* tetragonal STO (#140), -3.6% biaxial strain in (001), no Poisson relaxation: mBJ (remark: doubtful) hole effective mass (harmonic mean over directions) 1.924 m₀
* WMoS2Se2 (P3m1), -1% biaxial strain in the (0001) plane: PBE+D3(BJ) atomic volume 18.1 Å³ per atom
* Cr₃SnO₈ (#12), +2.25% biaxial strain in (001), no Poisson relaxation: DFT-LDA magnetization M 0.50 μB/atom
* ZrTa₄C₅ (#166), biaxially strained by -3% in the (0001) plane: DFT (PBE) electronic density of states near the Fermi level (within about 0.2 eV) 0.276 states/eV per atom, strain energy 41.00 meV per atom, avg. in-plane stress (+ = tension) -19.66 GPa
* KI (Pm-3m), +2.4% biaxial strain in the (110) plane, other dimensions held: rSCAN hole effective mass (harmonic mean over directions) 0.891 m₀
* CrB-type calcium monosilicide, at a pressure of 2 GPa: r2SCAN meta-GGA calculated energy gap 0.00 eV
* Sn2CSi5 (Cmm2): DFT (PBE) atomic volume 20.8 Å³ per atom
* Bi₂InGaO₆ (#187), at a pressure of 3 GPa: DFT (PBEsol) hole effective mass (harmonic mean over directions) 1.305 m₀
* CoRhAl2 (P4/mmm): PET-OMat-S (machine-learned potential) formation energy -0.83 eV per atom
* In₃AlP₃As (#39): PET-OMAD-S (machine-learned potential) total-energy difference E − E(ordered Cm) 0.305 meV per atom
* PtNiSi₂ (#31), uniaxially strained by -1.5% along [010]: DFT (PBE) electronic density of states near the Fermi level (within about 0.2 eV) 0.277 states/eV per atom, strain energy 1.950 meV per atom, uniaxial stress (tension positive) -2.748 GPa
* gallium nitride (#187): vdW-DF-cx (remark: doubtful: it includes the strain energy of another functional's geometry) formation energy 0.16 eV per atom [observed: GaN (P63mc): formation enthalpy = -37.7 kcal/mol, or -0.817 eV/atom (standard heat of formation extracted from N2 equilibrium pressure curve, equilibrium N2 pressure)]
* chalcopyrite copper gallium diselenide, +1% [110] uniaxial strain, lateral dimensions fixed: HSEsol calculated minimum vertical band gap 1.214 eV [observed: unstrained CuGaSe2 (I-42d): band gap = 1.68 eV (bulk)]
* hieratite (potassium fluorosilicate), +1.6% [001] uniaxial strain, lateral dimensions fixed: BLYP strain energy 0.558 meV per atom, uniaxial stress (tension positive) 0.758 GPa
* NaFeMnO4 (Imma), +1.5% uniaxial strain along [001]: LAK magnetization M 0.29 μB/atom
* RhPd₂ (#12), -2.25% [100] uniaxial strain, lateral dimensions fixed: DFT (PBE) nearest-neighbor distance averaged over all atoms 2.686 Å, distance from rhodium to the closest atom in its first coordination shell 2.649 Å, longest Rh–neighbour distance in the first coordination sphere 2.777 Å
* CdHgZnS₃ (#156): DFT (PBEsol) bulk elastic modulus 65 GPa
* Na₃NiSb₂ (#72): DFT (PBE) magnetization M 0.00 μB/atom
* WMo₅C₆ (#38), -1.5% [001] uniaxial strain, lateral dimensions fixed: DFT (PBEsol) nearest-neighbor distance averaged over all atoms 2.169 Å, distance from molybdenum to the closest atom in its first coordination shell 2.167 Å, longest Mo–neighbour distance in the first coordination sphere 2.180 Å
* scandium tantalate (#109): r2SCAN meta-GGA atomic volume 11.9 Å³ per atom
* InGa5P3As3 (Cm), -2.25% biaxial strain in the (001) plane: DFT (PBEsol) hole effective mass (harmonic mean over directions) 0.176 m₀, strain energy 10.35 meV per atom, avg. in-plane stress (+ = tension) -3.323 GPa
* niobium: DFT (PBE) electronic density of states near the Fermi level (within about 0.2 eV) 1.540 states/eV per atom, ⟨vF⟩ 5.526 10⁵ m/s
* HfVH₃ (#63): MACE-MPA-0 (machine-learned potential) bulk elastic modulus 139 GPa
* NaTi2CP (P4mm): DFT (PBEsol) atomic volume 18.7 Å³ per atom
* SnSi₃O₈ (#10), Pm configuration: HSE06@PBE calculated energy gap 5.10 eV
* MoW₃S₂Se₆, sheet, strained +3% along both in-plane axes: HSE06@PBE (remark: doubtful) ionisation energy 5.32 eV
* ScInN₂ (#156), biaxially strained by -3% in the (0001) plane: HSEsol calculated minimum vertical band gap 2.470 eV
* Mg₂CdZnO₄ (#156), biaxially strained by -2% in the (112̄0) plane: DFT (PBEsol) lowest zone-center optical phonon frequency (negative if imaginary) 51.96 cm⁻¹
* double perovskite Ba₂YBiO₆, at a pressure of 2.5 GPa: DFT (PBEsol) calculated energy gap 2.40 eV
* AlIn3N4 (P-43m): r2SCAN meta-GGA (remark: doubtful) hole effective mass (harmonic mean over directions) 1.436 m₀
* InSbSeTe₂ (#160), +1.5% [11̄00] uniaxial strain, lateral dimensions fixed: DFT-LDA calculated energy gap 0.00 eV
* Ca2OF2 (Cmmm): DFT-LDA (remark: doubtful) hole effective mass (harmonic mean over directions) 2.550 m₀